First-principles data

* Si(100)-(2×1):H with one H per dimer atom, etch step (*Si)2(*SiH)SiBr + HF(g) → (*Si)2SiBrF + *SiH2 (HF breaking the Si-Si dimer bond), 1.18 nm² surface cell: RPBE//r2SCAN+rVV10 (remark: r2SCAN+rVV10 missed its lab check on barriers) activation energy E<sub>a</sub> with respect to the adsorbed reactant state 1.81 eV, barrier height relative to the separated reactants 1.81 eV, activation energy of the reverse reaction 2.34 eV
* gaseous Cu(OtBu), name: (tert-butoxo)copper: ωB97X-D3(BJ) ZPVE 3.409 eV